Computed values

compound  case  theory  remark  result
aqueous cleavage of the Si-H bond of SiH(SiH3)2-H (a cluster model of silicon) by water (helped by F⁻)  3 further explicit waters, etchant at 1 mol/L, associative path  LC-ωPBE-D3(BJ)/SMD//B3LYP-D4  this method missed its lab check; the change with temperature is unreliable  base-10 logarithm of the per-bond Eyring rate in s⁻¹ at 80 °C and an etchant concentration of 1 mol L⁻¹ -5.7
Si(CH3)2(OH)–OSi(OH)3 + H3PO4 (aqueous Si–O cleavage, low-k organosilicate cluster model)  3 further explicit waters, etchant at 1 mol/L, direct path with no adduct  LC-ωPBE-D3(BJ)/SMD//B3LYP-D4  this method missed its lab check; the change with temperature is unreliable  base-10 logarithm of the per-bond Eyring rate in s⁻¹ at 80 °C and an etchant concentration of 1 mol L⁻¹ -2.8; base-10 logarithm of the per-bond Eyring rate in s⁻¹ at 160 °C and an etchant concentration of 1 mol L⁻¹ -1.8
the aqueous cleavage of the Si-H bond of SiH2(GeH3)-H (a cluster model of SiGe) by OH⁻  3 further explicit waters, etchant at 1 mol/L, associative path  r2SCAN-D4/SMD//B3LYP-D4  this method missed its lab check; the change with temperature is unreliable  base-10 logarithm of the per-bond Eyring rate in s⁻¹ at 80 °C and an etchant concentration of 1 mol L⁻¹ 2.0
aqueous cleavage of the Si-O bond of Si(CH(CH3)2)(OH)2-OSiH3 (a cluster model of a low-k film or a silane's monolayer) by water (helped by H3PO4)  3 further explicit waters, etchant at 1 mol/L, associative path  LC-ωPBE-D3(BJ)/SMD//B3LYP-D4  this method missed its lab check; the change with temperature is unreliable  base-10 logarithm of the per-bond Eyring rate in s⁻¹ at 80 °C and an etchant concentration of 1 mol L⁻¹ -3.8; base-10 logarithm of the per-bond Eyring rate in s⁻¹ at 160 °C and an etchant concentration of 1 mol L⁻¹ -2.8
cleavage by aqueous H3PO4 of the Si–N bond of Si(NH2)2-NH in cyclic Si(NH2)2NH(SiH2NH)2, a cluster model for silicon nitride  3 further explicit waters, etchant at 1 mol/L, associative path  PBE0-D3(BJ)/SMD//B3LYP-D4  this method missed its lab check; the change with temperature is unreliable; ωB97M-V's Si-N barriers are far below those from measured etch rates  base-10 logarithm of the per-bond Eyring rate in s⁻¹ at 80 °C and an etchant concentration of 1 mol L⁻¹ 9.3; base-10 logarithm of the per-bond Eyring rate in s⁻¹ at 160 °C and an etchant concentration of 1 mol L⁻¹ 9.1
HF-induced splitting of Ge(GeH3)(SiH3)(OH)-SiH3 (SiGe model cluster) at its Ge–Si bond under aqueous conditions  3 further explicit waters, etchant at 1 mol/L, direct path with no adduct  LC-ωPBE-D3(BJ)/SMD//B3LYP-D4  this method missed its lab check; the change with temperature is unreliable; ωB97M-V's barriers for Ge and SiGe are far above those from measured etch rates  base-10 logarithm of the per-bond Eyring rate in s⁻¹ at 80 °C and an etchant concentration of 1 mol L⁻¹ -13.0
the aqueous oxidation of the Ge-H bond of GeH2(GeH3)-H (a cluster model of germanium) by peracetic acid  3 further explicit waters, etchant at 1 mol/L, one-step oxidation  PBE0-D3(BJ)/SMD//B3LYP-D4  this method missed its lab check; the change with temperature is unreliable; B3LYP-D4 and ωB97M-V disagree, so the saddle may be misplaced; ωB97M-V's barriers for Ge and SiGe are far above those from measured etch rates  base-10 logarithm of the per-bond Eyring rate in s⁻¹ at 80 °C and an etchant concentration of 1 mol L⁻¹ -3.3
Si–Si bond cleavage by water in the Si cluster model SiH2(OH)-Si(OH)3 in the aqueous phase  3 further explicit waters, in pure water, associative path  ωB97M-V/C-PCM//B3LYP-D4  this method missed its lab check; the change with temperature is unreliable  lg(k/s⁻¹) per bond from Eyring theory in pure H2O at 80 °C -5.8; lg(k/s⁻¹) per bond from Eyring theory in pure H2O at 160 °C -4.1
aqueous cleavage of the In-O bond of In(OH)2(H2O)-OZn(OH)(H2O)2 (a cluster model of an oxide of In, Ga, Zn or Sn, such as IGZO or ITO) by H2O2 (keeping its O-O bond)  3 further explicit waters, etchant at 1 mol/L, a path on which the metal first binds the new group  r2SCAN-D4/SMD//B3LYP-D4  this method missed its lab check; the change with temperature is unreliable; the metal has fewer neighbors than in many solids, so may react far more easily than its film; the metal may hold too few waters; ωB97M-V's barriers on metals are below measured ones; forms with a further bridge, which can be much lower, were left out  base-10 logarithm of the per-bond Eyring rate in s⁻¹ at 80 °C and an etchant concentration of 1 mol L⁻¹ 6.2
Ti-O bond scission by aqueous OH⁻ in Ti(OH)3-OSi(OH)3 (a model cluster for Ti silicate)  3 further explicit waters, etchant at 1 mol/L, hydrolysis  r2SCAN-D4/SMD//B3LYP-D4  this method missed its lab check; the change with temperature is unreliable; the vibrations don't confirm a saddle; the metal has fewer neighbors than in many solids, so may react far more easily than its film; the metal may hold too few waters; ωB97M-V's barriers on metals are below measured ones; forms with a further bridge, which can be much lower, were left out  base-10 logarithm of the per-bond Eyring rate in s⁻¹ at 80 °C and an etchant concentration of 1 mol L⁻¹ 6.5
OH⁻-induced Si–Si cleavage of SiH(OH)2-SiH3 in water (cluster model for Si)  3 further explicit waters, etchant at 1 mol/L, associative path  DLPNO-CCSD(T)/CBS//B3LYP-D4 plus ωB97M-V/SMD solvation  this method missed its lab check; the change with temperature is unreliable  base-10 logarithm of the per-bond Eyring rate in s⁻¹ at 80 °C and an etchant concentration of 1 mol L⁻¹ 6.2
Ge–O bond breaking by HCl(aq) in the oxide of SiGe modeled as a Ge(OH)3-OSiH3 cluster  3 further explicit waters, etchant at 1 mol/L, its parts already together, associative path  PBE0-D3(BJ)/SMD//B3LYP-D4  this method missed its lab check; the change with temperature is unreliable  log10 of the pseudo-first-order Eyring rate constant per bond in s⁻¹ at 80 °C and 1 mol/L preassociated etchant 6.1
breaking of the Si-C bond by H2O attack on SiF3-CH3 (a molecular model of low-k organosilicate) in aqueous media  2 further explicit waters, in pure water, associative path  r2SCAN-D4/SMD//B3LYP-D4  this method missed its lab check; the change with temperature is unreliable  lg(k/s⁻¹) per bond from Eyring theory in pure H2O at 80 °C -8.6; lg(k/s⁻¹) per bond from Eyring theory in pure H2O at 160 °C -6.4
Si-O bond breaking by H2O, with assistance from H3PO4, in the water-solvated SiF3-OSiH3 cluster model of SiO2  3 further explicit waters, etchant at 1 mol/L, associative path  LC-ωPBE-D3(BJ)/SMD//B3LYP-D4  this method missed its lab check; the change with temperature is unreliable  base-10 logarithm of the per-bond Eyring rate in s⁻¹ at 80 °C and an etchant concentration of 1 mol L⁻¹ 3.8; base-10 logarithm of the per-bond Eyring rate in s⁻¹ at 160 °C and an etchant concentration of 1 mol L⁻¹ 3.6
Zn(OH)(H2O)2-OGa(OH)2(H2O) + OH⁻ reaction in water (Zn-O cleavage, cluster model of In, Ga, Zn or Sn oxide, e.g. IGZO, ITO)  3 further explicit waters, etchant at 1 mol/L, hydrolysis  PBE0-D3(BJ)/SMD//B3LYP-D4  this method missed its lab check; the change with temperature is unreliable; the metal has fewer neighbors than in many solids, so may react far more easily than its film; the metal may hold too few waters; ωB97M-V's barriers on metals are below measured ones; forms with a further bridge, which can be much lower, were left out  base-10 logarithm of the per-bond Eyring rate in s⁻¹ at 80 °C and an etchant concentration of 1 mol L⁻¹ 8.3
SiH3-Br + H3O⁺(aq) (acid hydrolysis, Si–Br cleavage)  3 further explicit waters, etchant at 1 mol/L, associative path  ωB97M-V/C-PCM//B3LYP-D4  this method missed its lab check; the change with temperature is unreliable; rough, as its top isn't a saddle; probably too high, as the hydronium must stay beside the bond  base-10 logarithm of the per-bond Eyring rate in s⁻¹ at 80 °C and an etchant concentration of 1 mol L⁻¹ 2.1; base-10 logarithm of the per-bond Eyring rate in s⁻¹ at 160 °C and an etchant concentration of 1 mol L⁻¹ 2.5
Si-H bond breaking in Si(OH)3-H (etchant: HF, solvent: water)  3 further explicit waters, etchant at 1 mol/L, associative path  LC-ωPBE-D3(BJ)/SMD//B3LYP-D4  this method missed its lab check; the change with temperature is unreliable  base-10 logarithm of the per-bond Eyring rate in s⁻¹ at 80 °C and an etchant concentration of 1 mol L⁻¹ 0.2
F⁻-mediated splitting of WO2(OH)-OWO2OH (WO3 model cluster) at its W–O bond under aqueous conditions  3 further explicit waters, etchant at 1 mol/L, a path on which the metal first binds the new group  r2SCAN-D4/SMD//B3LYP-D4  this method missed its lab check; the change with temperature is unreliable; the metal has fewer neighbors than in many solids, so may react far more easily than its film; the metal may hold too few waters; ωB97M-V's barriers on metals are below measured ones; forms with a further bridge, which can be much lower, were left out  base-10 logarithm of the per-bond Eyring rate in s⁻¹ at 80 °C and an etchant concentration of 1 mol L⁻¹ 7.3
aqueous cleavage of the Si-O bond of Si(CH3)(OCH3)(CH2OC(O)(C(CH3)(=CH2)))-OCH3 by OH⁻  3 further explicit waters, etchant at 1 mol/L, associative path  PBE0-D3(BJ)/SMD//B3LYP-D4  this method missed its lab check; the change with temperature is unreliable  base-10 logarithm of the per-bond Eyring rate in s⁻¹ at 80 °C and an etchant concentration of 1 mol L⁻¹ 2.0
neutral aqueous hydrolysis of SiF3–GeH3 (a cluster mimicking SiGe) at the Si–Ge bond  3 further explicit waters, in pure water, associative path  ωB97M-V/C-PCM//B3LYP-D4  this method missed its lab check; the change with temperature is unreliable; ωB97M-V's barriers for Ge and SiGe are far above those from measured etch rates  lg(k/s⁻¹) per bond from Eyring theory in pure H2O at 80 °C -1.1; lg(k/s⁻¹) per bond from Eyring theory in pure H2O at 160 °C 0.0
the aqueous cleavage of the Ti-N bond of Ti(OH)3-NHTi(OH)3 (a cluster model of the oxidised surface of a nitride of Ti) by NH2OH (by its O)  3 further explicit waters, etchant at 1 mol/L, a path on which the metal first binds the new group  LC-ωPBE-D3(BJ)/SMD//B3LYP-D4  this method missed its lab check; the change with temperature is unreliable; rough, as its top isn't a saddle; the metal has fewer neighbors than in many solids, so may react far more easily than its film; the metal may hold too few waters; ωB97M-V's barriers on metals are below measured ones; forms with a further bridge, which can be much lower, were left out  base-10 logarithm of the per-bond Eyring rate in s⁻¹ at 80 °C and an etchant concentration of 1 mol L⁻¹ 7.8
wet-chemical oxidation of the In-P bond in InP (In(OH)2(H2O)-PH2 cluster) by aqueous H2O2 containing H3O⁺  3 further explicit waters, etchant at 1 mol/L, its parts already together, multistep oxidation  ωB97M-V/C-PCM//B3LYP-D4  this method missed its lab check; the change with temperature is unreliable; probably too high, as this functional overestimates saddles with a long O-O bond; the metal has fewer neighbors than in many solids, so may react far more easily than its film; the metal may hold too few waters; ωB97M-V's barriers on metals are below measured ones  log10 of the pseudo-first-order Eyring rate constant per bond in s⁻¹ at 80 °C and 1 mol/L preassociated etchant -5.3
HF-induced splitting of Si(OH)3-OSiH3 (SiO2 model cluster) at its Si–O bond under aqueous conditions  2 further explicit waters, etchant at 1 mol/L, associative path  DLPNO-CCSD(T)/CBS//B3LYP-D4 plus ωB97M-V/SMD solvation  this method missed its lab check; the change with temperature is unreliable  base-10 logarithm of the per-bond Eyring rate in s⁻¹ at 80 °C and an etchant concentration of 1 mol L⁻¹ 0.5
OH⁻-mediated Si–O bond scission in the SiO2 model cluster Si(OH)F2-OSi(OH)3 in water  3 further explicit waters, etchant at 1 mol/L, associative path  PBE0-D3(BJ)/SMD//B3LYP-D4  this method missed its lab check; the change with temperature is unreliable  base-10 logarithm of the per-bond Eyring rate in s⁻¹ at 80 °C and an etchant concentration of 1 mol L⁻¹ 5.1